First-principles data

formula; space group; system; functional; α²F-weighted log-average phonon energy from r2SCAN, including any correction for SOC [meV]; clean-limit London penetration depth (r2SCAN, with any spin-orbit correction) [nm]; intrinsic coherence length ξ0 (r²SCAN, SOC-corrected where applicable) [nm]; superconducting gap variation across the Fermi surface (r2SCAN, SOC-corrected where applicable) [%]; λ⟨ω²⟩ (r2SCAN, with any SOC correction) [meV²]
tetragonal Ca1 P2 Rh2; I4/mmm, No. 139; spin-orbit: if heavy; r²SCAN; 23.9; 84; 80; 61; 492